* Ti(CH3)2Cp2 adsorbed on N/Ti-terminated TiN(100): rev-vdW-DF2 d_max(Ti-C) within the adsorbate 2.42 Å, carbon–carbon bond length in the adsorbate 1.42 Å
* TiCpCl3 adsorbed on Al-terminated Al3Ti(110) precovered with 8.6 Cl per nm², 1.4 nm² cell: rev-vdW-DF2 (remark: the surface itself rearranges; an adsorbed state may be short-lived; may include a further rebuilding of the surface; the layer is metastable) d_max(Ti-C) within the adsorbate 2.38 Å, carbon–carbon bond length in the adsorbate 1.42 Å, d_max(Ti-Cl) within the adsorbate 2.25 Å